- Te$_{4}$S$_{5}$ (C2): HSE06 with spin-orbit coupling ΔE$_{g}$ (smallest vertical gap minus band gap, HSE06 with SOC) 0.21 eV, HSE06 energy gap without minus with spin-orbit interaction 0.03 eV
- BeTe (P4$_{2}$/mnm): HSE06 with spin-orbit coupling ΔE$_{g}$ (smallest vertical gap minus band gap, HSE06 with SOC) 0.26 eV, HSE06 energy gap without minus with spin-orbit interaction 0.31 eV
- HgZnSi2As4 (I-4): HSE06 with spin-orbit coupling ΔE$_{g}$ (smallest vertical gap minus band gap, HSE06 with SOC) 0.00 eV, HSE06 energy gap without minus with spin-orbit interaction 0.10 eV
- CaCu$_{2}$SiSe$_{4}$ (I$\bar{4}$2m): HSE06 with spin-orbit coupling ΔE$_{g}$ (smallest vertical gap minus band gap, HSE06 with SOC) 0.16 eV, HSE06 energy gap without minus with spin-orbit interaction 0.00 eV